According to r2SCAN+rVV10 shifted to the HSE06 gap, C₁₂H₁₁Cl₂MnN₅O (Cc, monoclinic) has a n∞ of 1.82, a clamped-ion dielectric permittivity ε(∞) of 3.29, a refractive index n (λ = 589 nm) of 1.88, a long-wavelength Δn of 0.397, a 589 nm birefringence of 0.477 and a threshold energy for direct absorption of 1 per micrometer of 3.06 eV.

At the r2SCAN+SOC level, YScSe₃ (C2, monoclinic) shows a valence-band ΔSO of 0.43 eV, a spin-splitting energy ΔE (VB) of 0.00 meV, a linear-in-k valence-band spin-splitting parameter of 0.11 eV Å and a CB spin splitting of 0.00 meV.